DFT results

| Compound | Symmetry | Case | Functional | Remark | Result |
|---|---|---|---|---|---|
| CaAcAgTe3 | P21/m | Ca on Ag's site | r²SCAN+rVV10 with HSE06 band edges | - | transition level above valence band (+1/0) 1.45 eV; transition level below conduction band (+1/0) 0.03 eV |
| monoclinic HfO2 | P21/c | N on O's site next to Si on Hf's site | PBE0 | N_O–Si_Hf(+5) can rearrange into a lower defect; N_O–Si_Hf(+4) has rearranged away from the named sites | transition level above valence band (+5/+4) 0.54 eV |